Calculated properties

niobium arsenide (NbAs) (space group I4_1md, no. 109), -1.5% uniaxial strain along [100] / PBEsol / lowest q = 0 optical phonon frequency ν_opt (minus sign if imaginary): 149.3 1/cm
AlSn (space group P63/mmc) / PET-MAD-S 1.6 (machine-learned potential) / lowest q = 0 optical phonon frequency ν_opt (minus sign if imaginary): 89.97 1/cm